First-principles data

Q: What does DFT (r2SCAN) give for a neutral Sr vacancy defect (Vac_Sr) in monoclinic CsSrN9 (space group C2/c) (44-atom simulation cell, with respect to the elemental phases)?
A: The formation energy is 9.0 eV.

Task: estimate the DFT (r2SCAN) result for cubic IrCoGe2 (space group Fm-3m).
Answer: formation energy per atom 0.0 eV atom⁻¹

Q: What does DFT-PBEsol give for Hf substituting for Zr (13-fold site) in Zr6Sn2O (space group P4/mnc) (1 in 24)?
A: The density of states within about 0.4 eV of the Fermi energy is 0.700 states/eV per atom.

Q: What does HSE06+D3(BJ) give for a neutral Bi-on-Se antisite (site 2 of 2) in HBiSe2O6 (space group Cmc21) (60-atom cell, from the pure elements) (remark: doubtful: it includes the strain energy of another functional's geometry)?
A: The formation energy is 1.1 eV.